Computed values

| formula | symmetry | theory | remark | energy relative to the composition-weighted average of Sc<sub>5</sub>SiSe<sub>4</sub> and Sc<sub>5</sub>SiS<sub>4</sub> in their I4/m forms [meV per atom] |
|---|---|---|---|---|
| Sc<sub>5</sub>SiSeS<sub>3</sub> | Cm, No. 8 | AM05 | doubtful: it includes the strain energy of another functional's geometry | 7.290 |